Calculated properties

Task: estimate the DFT-r2SCAN result for ThPtAl4Ge2 (R-3m).
Answer: unscreened plasma energy of free electrons 3.78 eV, least unscreened plasma energy over polarisations 2.17 eV, lowest plasmon 15.99 eV, sunlight absorbed by an opaque piece 48 %, daylight through a 10 nm film 20 % and width of hyperbolic range 0.06 eV

Q: What does r2SCAN+rVV10 give for RbLi3Te2 (C2/m)?
A: The formation energy is -1.18 eV/atom.

Task: estimate the DFT-r2SCAN result for Nb2Se3 (P2_1/m).
Answer: reflectance (450 nm) 38 %, reflectance (550 nm) 38 %, reflectance (633 nm) 39 % and reflectance (650 nm) 39 %

Q: What does DFT-r2SCAN give for LaZnSn (P-6m2)?
A: The permittivity at 633 nm (ε1) is 2.8 and the permittivity at 633 nm (ε2) is 16.

Task: estimate the DFT-HSE06 result for Rb2Au2Sn (C2/c).
Answer: computed band gap 0.00 eV

Task: estimate the DFT-r2SCAN result for Y5O4(TeO3)2Br3 (C2/m).
Answer: energy above hull 0.0 meV/atom, cohesive energy 5.70 eV/atom, density 5.24 g/cm³ and formation energy with spin-orbit coupling -2.816 eV/atom

Q: What does DFT-r2SCAN give for Sc5Se4S (Immm)?
A: The plasma frequency is 5.21 eV, the rms Fermi velocity is 5.86 ×10⁵ m/s, the resistivity times mean free path is 11.2 ×10⁻¹⁶ Ω m², the lowest plasma frequency is 4.77 eV, the highest plasma frequency is 5.76 eV and the resistivity times mean free path along best axis is 9.68 ×10⁻¹⁶ Ω m².

Task: estimate the DFT-r2SCAN result for ErTmW2N6 (C2/c).
Answer: nearest neighbours (W–N) 1.78 Å, nearest neighbours (Tm–N) 2.25 Å and nearest neighbours (Er–N) 2.29 Å

Q: What does r2SCAN+U+rVV10 give for SnVCl6 (P-31c)?
A: The largest spin moment within a sphere is 2.39 μB.

Q: What does r2SCAN+U give for MgMn2Si4O12 (C2)?
A: The bulk over shear modulus is 1.88, the longitudinal sound speed is 8.18 km/s, the transverse sound speed is 4.57 km/s, the mean sound speed is 5.08 km/s, the Debye temperature is 683 K and the minimum lattice thermal conductivity is 2.0 W/(m K).

Task: estimate the DFT-r2SCAN result for VAlAsO (P4/nmm).
Answer: largest spin moment within a sphere 0.83 μB

Q: What does DFT-r2SCAN give for LaAu2Zn4 (P4_2/mnm)?
A: The interband ε2 (3 eV) is 13 and the interband ε2 (5 eV) is 4.5.

Q: What does DFT-r2SCAN give for Y2IrAuGa4 (Amm2)?
A: The elastic constant (C44) is 49.4 GPa, the elastic constant (C55) is 61.0 GPa and the elastic constant (C66) is 88.3 GPa.

Q: What does r2SCAN+rVV10 shifted to the HSE06 gap give for YAgMgTe3 (P2_1/m)?
A: The refractive index at long wavelengths is 3.15, the electronic permittivity is 9.90, the refractive index at 589 nm is 3.82, the birefringence at long wavelengths is 0.130, the birefringence at 589 nm is 0.144 and the onset of direct absorption at 1 per μm is 1.22 eV.

Task: estimate the r2SCAN+U shifted to the HSE06 gap result for Rb2PbCoO4 (I-4).
Answer: refractive index at long wavelengths 2.12, electronic permittivity 4.51, refractive index at 589 nm 2.43, birefringence at long wavelengths 0.037, birefringence at 589 nm 0.423 and onset of direct absorption at 1 per μm 1.41 eV

Task: estimate the DFT-r2SCAN result for YMg11Cu (C2/m).
Answer: elastic constant (C46) 1.1 GPa

Task: estimate the DFT-HSE06 result for NaAgTcF6 (P-31c).
Answer: computed least direct gap 4.04 eV

Q: What does DFT-r2SCAN give for V6NiAu (Pm-3)?
A: The electrons per atom (filled shells, V 3d) is 4.0, the band centre from the Fermi level (filled shells, V 3d) is -1.69 eV, the electrons per atom (filled shells, Ni 3d) is 8.7, the band centre from the Fermi level (filled shells, Ni 3d) is -2.50 eV, the electrons per atom (filled shells, Au 5d) is 9.4 and the band centre from the Fermi level (filled shells, Au 5d) is -6.36 eV.

Task: estimate the r2SCAN+rVV10 result for C26H24Cl6Ga2P2 (P-1).
Answer: nearest neighbours (C–H) 1.08 Å, nearest neighbours (C–C) 1.39 Å, nearest neighbours (C–P) 1.79 Å and nearest neighbours (Ga–Cl) 2.17 Å

Task: estimate the DFT-r2SCAN result for Ca4Au9Al13 (P-6m2).
Answer: volume 19.1 Å³/atom

Q: What does DFT-r2SCAN give for Sr3NiIn3 (C2/m)?
A: The mean Bader basin volume (Sr) is 22.6 Å³, the mean Bader basin volume (Ni) is 24.1 Å³ and the mean Bader basin volume (In) is 40.7 Å³.

Task: estimate the r2SCAN+rVV10 result for C14H20CuN10O8 (P-1).
Answer: electrons per atom (filled shells, Cu 3d) 9.3, band centre from the valence band top (filled shells, Cu 3d) -1.98 eV, electrons per atom (filled shells, C 2p) 2.8, band centre from the valence band top (filled shells, C 2p) -4.97 eV, electrons per atom (filled shells, O 2p) 4.7 and band centre from the valence band top (filled shells, O 2p) -3.24 eV

Task: estimate the r2SCAN + SOC result for Sr4Zr4O11 (Pm).
Answer: valence spin splitting 0.00 meV, valence spin splitting coefficient α 0.08 eV Å, conduction split off energy 0.069 eV and conduction spin splitting 0.00 meV

Task: estimate the DFT-r2SCAN result for TiNiZn5 (P4/mmm) (remark: metallic, and in good metals electrons carry most of the heat).
Answer: bulk over shear modulus 1.98, longitudinal sound speed 5.13 km/s, transverse sound speed 2.82 km/s, mean sound speed 3.14 km/s, Debye temperature 383 K and minimum lattice thermal conductivity 1.0 W/(m K)